Computed values

1. monoclinic zirconium oxide (P2$_1$/c, #14), Nb–La complex (Nb$_\text{Zr}$–La$_\text{Zr}$), charge 0, atom: O with 1 Nb at 1.88 Å, 1 Zr at 2.20 Å and 1 La at 2.32 Å, 1.9 Å from the defect: r2SCAN meta-GGA net Bader charge on O in the ground state -1.19 e, change in O Bader charge relative to the perfect crystal 0.11 e
2. hydroxylated α-cristobalite SiO$_2$(101) (single silanols, 4.9 OH/nm²), O atom (in C4H12NO3Si; bonded to H and O; donating an H bond to O) of the adsorbed product of the step O-SiH2(NEt2)* + O3 → O-SiH(NEt2)(OOOH)* (earlier: SiH2(NEt2)2 binds at O-H and loses NEt2 as HNEt2), coverage 0.61 per nm²: r²SCAN on r²SCAN+rVV10 geometries (remark: the product may have lower forms) O Bader charge (ground state) -0.58 e
3. amorphous HfO$_2$ with a surface fluorine density of 6.7 nm⁻², surface O atom (bonded to 3 Hf, and to C of the adsorbate; 3.0 Å below the adsorbate-free surface's top heavy atom) beside intact adsorbed hexafluoroacetylacetone (enol), coverage 0.84 per nm²: r²SCAN on r²SCAN+rVV10 geometries (remark: one small patch, and a learned potential made the glass; the surface is metastable, as it has a lower form; a bond of the surface opens) O Bader charge (ground state) -1.25 e, final-state Bader charge of O, including the core-hole charge -0.75 e
4. hydroxylated hexagonal La$_2$O$_3$(0001) surface at a coverage of 10.0 OH nm⁻², O atom (in C6H17N2OZr; bonded to H and Zr, and to La of the surface; accepting an H bond from O) of the adsorbed product of the step O-Zr(NEtMe)3* + H2O → O-Zr(NEtMe)2(OH)* + HNEtMe (earlier: Zr(NEtMe)4 binds at O-H and loses NEtMe as HNEtMe), coverage 0.83 per nm²: r²SCAN on r²SCAN+rVV10 geometries (remark: one of several forms of this termination; the surface is metastable, as it has a lower form; the product may have lower forms) O Bader charge (ground state) -1.33 e
5. hydroxylated α-Al$_2$O$_3$(1-102) surface with 4.1 terminal and 4.1 bridging OH groups per nm², O atom (bonded to H and C, and to Al of the surface; accepting an H bond from O, donating an H bond to O) of intact adsorbed EtOH, coverage 0.82 per nm²: r²SCAN on r²SCAN+rVV10 geometries O Bader charge (ground state) -1.33 e, final-state Bader charge of O, including the core-hole charge -0.80 e, screening electrons gained by the adsorbate with the core hole (Bader count, which overstates charge transfer) 0.17